Computed values

Formula, Symmetry, System, Functional, Result
tetragonal Au4Cu, #139, -, DFT-r2SCAN, lattice parameter along the a axis 2.882 Å; c-axis length 19.66 Å
trigonal Ba3Ti2MnO9, #164, -, DFT-r2SCAN, lattice parameter along the a axis 5.600 Å; c-axis length 6.859 Å
tetragonal ordered Ta0.8Nb0.2C, #87, -, DFT-r2SCAN, lattice parameter along the a axis 7.059 Å; c-axis length 4.470 Å; ρ 13.07 g/cc; average nearest-neighbor distance 2.223 Å; shortest interatomic distance 2.220 Å
Ta4WSe10, -, atomically thin sheet, DFT-r2SCAN, lattice parameter along the a axis 3.437 Å; cell parameter along the b axis 14.99 Å; thickness between the outermost atoms 3.397 Å
high-pressure clinoenstatite (MgSiO3), C2/c, "Ge substituting for Si, 1 in 12", DFT-r2SCAN, lattice parameter along the a axis 9.408 Å; cell parameter along the b axis 8.833 Å; c-axis length 5.007 Å; mean dopant–neighbour distance over the 4 closest atoms 1.756 Å; ΔV_atom/V_atom 0.693 %
HNiOF, R3m, -, DFT-r2SCAN, lattice parameter along the a axis 3.068 Å; c-axis length 14.13 Å
orthorhombic BaCu3O4, #65, "Cu-site Au (Au_Cu) (site 2 of 2), on 1 of 12 sublattice sites", DFT-PBEsol, lattice parameter along the a axis 5.531 Å; cell parameter along the b axis 11.02 Å; c-axis length 3.913 Å; mean dopant–neighbour distance over the 4 closest atoms 2.010 Å; ΔV_atom/V_atom 1.351 %
delafossite LaCuO2, -, "La-site Lu (Lu_La), on 1 of 8 sublattice sites", DFT-PBEsol, lattice parameter along the a axis 3.774 Å; c-axis length 16.78 Å; mean dopant–neighbour distance over the 6 closest atoms 2.270 Å; ΔV_atom/V_atom -2.420 %
orthorhombic K2Ag2TiS4, #21, -, DFT-r2SCAN, lattice parameter along the a axis 5.943 Å; cell parameter along the b axis 12.98 Å; c-axis length 5.909 Å
Hf2InC, R3m, "Zr substituting for Hf (site 1 of 2), 1 in 14", DFT-r2SCAN, lattice parameter along the a axis 3.309 Å; c-axis length 22.36 Å; mean dopant–neighbour distance over the 3 closest atoms 2.281 Å; ΔV_atom/V_atom 0.332 %
Ag2SnTe3, Cc, "Sb substituting for Te (site 3 of 3), 5.56% Sb", DFT-r2SCAN, lattice parameter along the a axis 7.853 Å; cell parameter along the b axis 13.66 Å; c-axis length 7.897 Å; mean dopant–neighbour distance over the 4 closest atoms 2.721 Å; ΔV_atom/V_atom -0.432 %
Ti4Nb2CN5, C2/m, -, DFT-r2SCAN, lattice parameter along the a axis 10.13 Å; cell parameter along the b axis 3.041 Å; c-axis length 8.626 Å; ρ 6.345 g/cc; average nearest-neighbor distance 2.124 Å; β (conventional cell) 115.2 °